Compound  Space group  Theory  Result
sodium barium rhenium oxide (NaBa<sub>2</sub>ReO<sub>6</sub>)  C2/m  GGA-PBE  net spin moment 0.00 μB/atom
manganese titanium vanadium oxide (MnTiVO<sub>4</sub>)  P4<sub>1</sub>22  r²SCAN+U  computed lowest direct bandgap 1.00 eV